Computed values

| formula | symmetry | case | theory | remark | me* [mₑ] |
|---|---|---|---|---|---|
| KLiCrO4 | I-4 | - | vdW-DF-C09 | doubtful | 5.31 |
| rhombohedral CaAsS₃ | R-3, No. 148 | - | r2SCAN+D3(BJ) | - | 0.78 |
| monoclinic CsAlS₂ | C2/c, No. 15 | -0.75% [010] uniaxial strain | r²SCAN | - | 0.34 |
| monoclinic Na₂MgZrSeS₃ | C2/m, No. 12 | ordered C2/m structure with 50% unlike-atom pairs | GGA-PBEsol | - | 0.53 |
| rhombohedral InGaAl₅N₇ | R3m, No. 160 | - | GGA-PBEsol | - | 0.31 |
| tetragonal Ge₂Sn₃ZnO₆ | P4mm, No. 99 | pressurized to 2 GPa | r2SCAN+rVV10 | - | 0.35 |
| rhombohedral CsSbTe₂ | R3m, No. 160 | - | LDA | - | 0.14 |
| monoclinic Ba₂BiTaO₆ | - | +3% equibiaxial strain in (010), other strain components zero | r²SCAN | - | 0.52 |
| trigonal Se | - | +3% shear, axes [11-20] and [0001] | mBJ | - | 0.43 |
| monoclinic SiSSe | P2₁/c, No. 14 | - | GLLB-SC | doubtful | 0.91 |
| orthorhombic NaTaO₃ | Pnma, No. 62 | pressurized to 3 GPa | GGA-PBEsol | - | 1.39 |
| rhombohedral MgSe | R3m, No. 160 | - | mBJ | - | 0.27 |